Calculations on AlScGe in Cmcm (r2SCAN-relaxed structure, a < c < b) with LAK yield an areal ballistic conductance for transport normal to the (001) plane of 0.337 ×10¹⁵ S/m², an areal ballistic conductance for transport normal to the (100) plane of 0.474 ×10¹⁵ S/m², an areal ballistic conductance for transport normal to the (010) plane of 0.321 ×10¹⁵ S/m², an areal ballistic conductance for transport normal to the (110) plane of 0.458 ×10¹⁵ S/m², an areal ballistic conductance for transport normal to the (101) plane of 0.430 ×10¹⁵ S/m² and an areal ballistic conductance for transport normal to the (011) plane of 0.341 ×10¹⁵ S/m².
Calculations on Ga₃Rh in P4₂/mnm (r2SCAN-relaxed structure) with r2SCAN yield an areal ballistic conductance for transport normal to the (001) plane of 0.160 ×10¹⁵ S/m², an areal ballistic conductance for transport normal to the (100) plane of 0.105 ×10¹⁵ S/m², an areal ballistic conductance for transport normal to the (110) plane of 0.105 ×10¹⁵ S/m², an areal ballistic conductance for transport normal to the (101) plane of 0.135 ×10¹⁵ S/m² and an areal ballistic conductance for transport normal to the (111) plane of 0.128 ×10¹⁵ S/m².
Calculations on Re₃N in P6̄m2 with LAK (remark: not checked against measurements) yield an areal ballistic conductance for transport normal to the (0001) plane of 0.977 ×10¹⁵ S/m², an areal ballistic conductance for transport normal to the (101̄0) plane of 0.724 ×10¹⁵ S/m², an areal ballistic conductance for transport normal to the (112̄0) plane of 0.736 ×10¹⁵ S/m², an areal ballistic conductance for transport normal to the (101̄1) plane of 0.810 ×10¹⁵ S/m² and an orientation-averaged ballistic conductance per unit area of 0.873 ×10¹⁵ S/m².
Calculations on CoW₃B₃ in Cmcm (r2SCAN-relaxed structure, a < b < c) with r2SCAN with spin–orbit coupling yield an areal ballistic conductance for transport normal to the (001) plane of 0.364 ×10¹⁵ S/m², an areal ballistic conductance for transport normal to the (100) plane of 0.335 ×10¹⁵ S/m², an areal ballistic conductance for transport normal to the (010) plane of 0.277 ×10¹⁵ S/m², an areal ballistic conductance for transport normal to the (110) plane of 0.329 ×10¹⁵ S/m², an areal ballistic conductance for transport normal to the (101) plane of 0.339 ×10¹⁵ S/m² and an areal ballistic conductance for transport normal to the (011) plane of 0.317 ×10¹⁵ S/m².
Calculations on Cu3Ti-type SnCu₃ (r2SCAN-relaxed structure, a < c < b) with HSE06 yield an areal ballistic conductance for transport normal to the (111) plane of 0.761 ×10¹⁵ S/m².
With r2SCAN, we obtain for Y4C5 in Pbam (r2SCAN structure, axes c < a < b) an areal ballistic conductance for transport normal to the (111) plane of 0.392 ×10¹⁵ S/m².
Calculations on body-centered cubic Mg with r2SCAN with spin–orbit coupling (remark: not checked against measurements; the lattice has imaginary phonons at 295 K in one or more functionals) yield an areal ballistic conductance for transport normal to the (001) plane of 0.799 ×10¹⁵ S/m², an areal ballistic conductance for transport normal to the (110) plane of 0.820 ×10¹⁵ S/m², an areal ballistic conductance for transport normal to the (111) plane of 0.830 ×10¹⁵ S/m² and an orientation-averaged ballistic conductance per unit area of 0.823 ×10¹⁵ S/m².